Within MS-B86bl, neutral antisite vanadium on the tungsten sublattice in SnVW2S8 (#44) (24-atom cell, from the pure elements) (remark: doubtful: it includes the strain energy of another functional's geometry) is found to have an E_form of -0.30 eV.
Substitutional platinum on the gold site in Au2Nb (#191) (5.56% Pt) was studied in r2SCAN+SOC, where its electronic density of states near the Fermi level (within about 0.4 eV) equals 0.319 states/eV per atom.
Within DFT-PBEsol, Sn2Hg3Ag4Se9 (#1) is found to have a unit-cell edge length a of 7.387 Å, a length of lattice vector b of 7.399 Å and a unit cell dimension c of 10.45 Å.
Sc2FeAl4Si2 (I4/mmm) was studied in hybrid DFT (HSE06), where its electronic density of states near the Fermi level (within about 0.4 eV) equals 0.322 states/eV per atom.
Within hybrid DFT (HSE06), a CuSrBaGe(11-20) slab (#160) (10.8 Å film) is found to have a theoretical band gap of 0.00 eV.
a NiV(001) slab (#129) (10.8 Å film) was studied in MVS, where its E_vac − EF equals 3.77 eV.
The (001) surface of Pt5PdCu6 (P2/m) (6.5 Å film) was studied in vdW-DF2 (remark: doubtful: it includes the strain energy of another functional's geometry), where its γ_surf equals 0.82 J/m².
Within DFT-PBEsol, MoVSi (#189) is found to have a volume of 13.8 Å3/atom.
Neutral antisite lanthanum on the gold sublattice in AuLaO3 (#11) (30-atom cell, from the pure elements) was studied in MACE-MPA-0 (machine-learned potential), where its E_form equals -6.57 eV.
Within DFT (r2SCAN), Ga3AlBa2O8 (#143) is found to have a theoretical band gap of 3.93 eV.
A neutral interstitial hydrogen atom in Zn8Pd (#139) (27-atom cell, Zn-rich) was studied in DFT-PBEsol, where its E_form equals 1.03 eV.
The (100) surface of Ba2ThS6 (P42/nmc) (5.5 Å film) was studied in hybrid DFT (HSE06), where its mean nearest-neighbor separation equals 2.517 Å, its extent of the slab's atomic coordinates along the surface normal equals 4.305 Å and its minimum distance between any two atoms equals 2.083 Å.
A (100)-cut slab of strontium tellurate (SrTeO4) (about 8 Å thick, with Se for the outermost O) was studied in HISS, where its EA equals 4.47 eV.
Within HSE12s, a TlKCl4(001) slab (#88) (7.5 Å film) is found to have an ionisation energy of 8.83 eV.
Within DFT-PBEsol, a Bi2CoTi4(101) slab (#140) (8.7 Å film) is found to have a γ_surf of 1.70 J/m².
Neutral antisite indium on the rhodium sublattice in InAg2Rh (#123) (32-atom cell) was studied in vdW-DF, where its electronic density of states near the Fermi level (within about 0.4 eV) equals 0.376 states/eV per atom.